Calculated properties

| Compound | Symmetry | System | Functional | Result |
|---|---|---|---|---|
| Ba4SiGe3 | Cm | -0.8% uniaxial strain along [010] | DFT (r2SCAN) | first-shell Ge bond distance (max.) 2.647 Å; average transverse strain 0.140 % |
| orthorhombic SrNiGe2 | Cmcm, No. 63 | - | DFT (r2SCAN) | first-shell Ge bond distance (max.) 2.567 Å |